Computed values

| Compound | Space group | Functional | Remark | Magnetic moment [μB per atom] |
|---|---|---|---|---|
| trigonal In5Ni3K2Cs2 | P-3m1 | r²SCAN | - | 0.00 |
| tetragonal MnCuCaBaO5 | P4/nmm | r²SCAN | the magnetic order is undecided | 0.00 |
| cubic VK3S4 | I-43m | r²SCAN | - | 0.00 |
| monoclinic TbRb3I6 | C2 | r2SCAN+rVV10 | 4f moments left out | 0.00 |
| rhombohedral CuY2NaTe4 | R3m | r2SCAN+rVV10 | - | 0.00 |
| tetragonal AlHg2AgS4 | I-42m | r2SCAN+rVV10 | - | 0.00 |
| hexagonal RhSc6Te2 | P-62m | r²SCAN | - | 0.11 |
| RbNaSnSe2 | Pnma | r2SCAN+rVV10 | - | 0.00 |
| monoclinic MgMoO6Se | P21 | r2SCAN+rVV10 | - | 0.00 |
| trigonal PbAlSrH | P3m1 | HSE06 | - | 0.00 |
| Si | P2/m | PBEsol | - | 0.00 |
| orthorhombic InLi5S4 | I222 | r²SCAN | - | 0.00 |
| monoclinic AuCoSe2Br4 | C2/c | r2SCAN+rVV10 | - | 0.00 |
| tetragonal La5NaS8 | I-4 | r²SCAN | - | 0.00 |
| orthorhombic Mo2AuS4Br | Pmc21 | r2SCAN+rVV10 | - | 0.00 |
| monoclinic CuOHF | P21/c | r2SCANh | - | 0.00 |